First-principles data

- Y3ZrN4 in Cmmm, (201) surface: r2SCAN meta-GGA surface energy 1.21 J/m²
- Na2CN2 (disodium cyanamide) in I4/mmm, no. 139: r2SCAN meta-GGA net magnetic moment 0.00 μB per atom
- HgCd3S4 in P-43m: r²SCAN+rVV10 lattice thermal conductivity along a at 300 K by the Boltzmann equation in r2SCAN 2.01 W/(m K), lattice thermal conductivity along b at 300 K by the Boltzmann equation in r2SCAN 2.01 W/(m K), lattice thermal conductivity along c at 300 K by the Boltzmann equation in r2SCAN 2.01 W/(m K), free path beyond which half of the heat is carried at 300 K by the Boltzmann equation in r2SCAN 11.2 nm, mean lattice thermal conductivity with one isotope of each element at 300 K by the Boltzmann equation in r2SCAN 2.04 W/(m K), share of the heat-carrying phonons' scattering that is by four-phonon collisions at 300 K by the Boltzmann equation in r2SCAN 41.5 %
- Ca2NdTaO6 in Pc: DD-RSH-CAM (remark: 4f levels left out) calculated excess of the least direct gap over the band gap by DD-RSH-CAM 0.07 eV